{"formula": "Sr2NiO3Br", "sg": "P4/nmm", "xc": "DFT-PBEsol", "electronic density of states near the Fermi level (within about 0.4 eV) [states/eV per atom]": 0.364, "DOS spin polarization near E_F [%]": 17.52, "arithmetic mean of the Voigt and Reuss shear moduli [GPa]": 27.03, "modulus of elasticity (Hill average) [GPa]": 65.08, "elastic stiffness coefficient c11 [GPa]": 138.1, "elastic stiffness coefficient c12 [GPa]": 51.89}
{"formula": "ordered Mo0.25W0.75Te2", "sg": "Cc", "xc": "rVV10", "electronic density of states near the Fermi level (within about 0.4 eV) [states/eV per atom]": 0.308, "configurational energy (Pm ordering taken as zero) [meV atom⁻¹]": -0.305}
{"formula": "FeCo2Ir2ZnGa2", "sg": "P4mm", "xc": "DFT-HSE06", "electronic density of states near the Fermi level (within about 0.4 eV) [states/eV per atom]": 0.311, "DOS spin polarization near E_F [%]": -25.77, "largest atomic spin magnetic moment [μB]": 3.393}
{"formula": "C7H6N2S8", "sg": "C2", "xc": "DFT (LDA)", "remark": "doubtful: a missing or small moment may come from starting with too little spin, or none", "electronic density of states near the Fermi level (within about 0.4 eV) [states/eV per atom]": 0.126}
{"formula": "ordered Ir2Si0.5Ge0.5", "sg": "Pmn21", "xc": "DFT-PBEsol", "electronic density of states near the Fermi level (within about 0.4 eV) [states/eV per atom]": 0.517}
{"formula": "Nb2V2Cr6CoNi", "sg": "P2/m", "xc": "r2SCAN+rVV10", "electronic density of states near the Fermi level (within about 0.4 eV) [states/eV per atom]": 1.240}
{"formula": "NbS2", "sg": "P63/mmc", "xc": "GFN1-xTB (tight binding)", "remark": "doubtful: it relaxed to a cell whose proportions differ from the given one's by over 8%", "electronic density of states near the Fermi level (within about 0.4 eV) [states/eV per atom]": 0.926}
{"formula": "CaIrP", "sg": "Pmc21", "xc": "vdW-DF-cx", "electronic density of states near the Fermi level (within about 0.4 eV) [states/eV per atom]": 0.561}
{"formula": "Y3MnAl3SiGe", "sg": "P-6", "case": "spins ferromagnetic", "xc": "DFT-PBEsol", "electronic density of states near the Fermi level (within about 0.4 eV) [states/eV per atom]": 0.513, "DOS spin polarization near E_F [%]": -47.17, "largest atomic spin magnetic moment [μB]": 2.047}
{"formula": "CsUZrTe5", "sg": "Pmma", "case": "+1.5% shear strain between [001] and [010]", "xc": "TM", "electronic density of states near the Fermi level (within about 0.4 eV) [states/eV per atom]": 0.578, "DOS spin polarization near E_F [%]": 51.38, "largest atomic spin magnetic moment [μB]": 2.013}
{"formula": "ordered CrTa0.5Nb0.5C2", "sg": "R3m", "case": "R3m order with 30% unlike pairs", "xc": "DFT-PBEsol", "electronic density of states near the Fermi level (within about 0.4 eV) [states/eV per atom]": 0.601, "DOS spin polarization near E_F [%]": 33.22, "largest atomic spin magnetic moment [μB]": 1.445, "configurational energy relative to the ordered R-3m structure containing 40% unlike pairs [meV atom⁻¹]": 4.199}
{"formula": "Nb3Mo13", "sg": "Amm2", "xc": "mBEEF", "electronic density of states near the Fermi level (within about 0.4 eV) [states/eV per atom]": 0.539}
{"formula": "Sc3IrZn2", "sg": "I4/mmm", "case": "I4/mmm order with 56% unlike pairs", "xc": "DFT-r2SCAN", "electronic density of states near the Fermi level (within about 0.4 eV) [states/eV per atom]": 0.532, "configurational energy (P4/mmm ordering taken as zero) [meV atom⁻¹]": -17.94}
{"formula": "YZn2AlGa", "sg": "Pma2", "xc": "DFT-PBEsol", "electronic density of states near the Fermi level (within about 0.4 eV) [states/eV per atom]": 0.249}
{"formula": "Pd7AgCuSn3", "sg": "Imm2", "case": "on the lattice of Ni7AgCuSn3", "xc": "DFT-HSE06", "electronic density of states near the Fermi level (within about 0.4 eV) [states/eV per atom]": 0.258}
{"formula": "Cu3ZnAl2", "sg": "Immm", "xc": "DFT (LDA)", "electronic density of states near the Fermi level (within about 0.4 eV) [states/eV per atom]": 0.196}
{"formula": "WV3O8", "sg": "Immm", "xc": "DFT-PBEsol", "electronic density of states near the Fermi level (within about 0.4 eV) [states/eV per atom]": 0.495, "DOS spin polarization near E_F [%]": 56.99, "largest atomic spin magnetic moment [μB]": 1.410}
{"formula": "ordered SnS0.4Se0.8Te0.8", "sg": "P3m1", "xc": "DFT (LDA)", "electronic density of states near the Fermi level (within about 0.4 eV) [states/eV per atom]": 0.380}
{"formula": "MgNiGaO4", "sg": "Imma", "xc": "DFT-PBEsol", "electronic density of states near the Fermi level (within about 0.4 eV) [states/eV per atom]": 0.243, "DOS spin polarization near E_F [%]": 60.24}
{"formula": "Zr5TaRu8Ga2", "sg": "P2/m", "xc": "HISS", "electronic density of states near the Fermi level (within about 0.4 eV) [states/eV per atom]": 0.230}
{"formula": "Ti8CdCu3", "sg": "C2/m", "case": "-1.2% uniaxial strain along [001]", "xc": "vdW-DF-cx", "electronic density of states near the Fermi level (within about 0.4 eV) [states/eV per atom]": 0.873}
{"formula": "TiWS3Se", "sg": "P3m1", "xc": "GFN1-xTB (tight binding)", "remark": "doubtful: it relaxed to a cell whose proportions differ from the given one's by over 8%", "electronic density of states near the Fermi level (within about 0.4 eV) [states/eV per atom]": 0.585}
{"formula": "Ta2Ni3PdAu2", "sg": "Ibam", "case": "Ibam order with 50% unlike pairs", "xc": "r2SCAN+rVV10", "electronic density of states near the Fermi level (within about 0.4 eV) [states/eV per atom]": 0.706}
{"formula": "CTe2", "sg": "Ibam", "case": "at 6 GPa", "xc": "rVV10", "electronic density of states near the Fermi level (within about 0.4 eV) [states/eV per atom]": 0.438}
{"formula": "Zn4InPbSi2As8", "sg": "Amm2", "case": "+1% uniaxial strain along [010]", "xc": "DFT-r2SCAN", "electronic density of states near the Fermi level (within about 0.4 eV) [states/eV per atom]": 0.303, "energy difference ΔE with respect to the unstrained lattice [meV atom⁻¹]": 0.375, "σ_uniaxial (tensile > 0) [GPa]": 0.765}
{"formula": "InAu2Al2P5", "sg": "C2221", "case": "on the lattice of InGa2Al2P5", "xc": "DFT-r2SCAN", "electronic density of states near the Fermi level (within about 0.4 eV) [states/eV per atom]": 0.389}
{"formula": "h-Fe3O4", "sg": "Cmcm", "case": "at 15 GPa", "xc": "DFT-r2SCAN", "remark": "not the ground state", "electronic density of states near the Fermi level (within about 0.4 eV) [states/eV per atom]": 0.324, "DOS spin polarization near E_F [%]": -79.42, "largest atomic spin magnetic moment [μB]": 4.035, "expt.": "Fe3O4 (Fd-3m) at ambient pressure: ordered moment = 3.82 μB (single crystal, for Fe, 298 K, A (tetrahedral) site, 1.2% Ti, room temperature uncertain)"}
{"formula": "Ru2In3Pb", "sg": "Fmmm", "xc": "rev-vdW-DF2", "electronic density of states near the Fermi level (within about 0.4 eV) [states/eV per atom]": 0.582}
{"formula": "ordered Sc3P2Se0.5S0.5", "sg": "C2", "case": "on the lattice of Sc6As4SeS", "xc": "vdW-DF3-opt1", "electronic density of states near the Fermi level (within about 0.4 eV) [states/eV per atom]": 0.348}
{"formula": "LaPt12B6", "sg": "R-3m", "case": "on the lattice of LaCo12B6", "xc": "DFT-HSE06", "electronic density of states near the Fermi level (within about 0.4 eV) [states/eV per atom]": 0.278}
{"formula": "VPd4Au3", "sg": "Fmmm", "xc": "vdW-DF2", "electronic density of states near the Fermi level (within about 0.4 eV) [states/eV per atom]": 0.785, "largest atomic spin magnetic moment [μB]": 1.449}
{"formula": "ZrTaCoNi3", "sg": "Cm", "case": "Cm order with 42% unlike pairs", "xc": "vdW-DF3-opt2", "electronic density of states near the Fermi level (within about 0.4 eV) [states/eV per atom]": 1.144}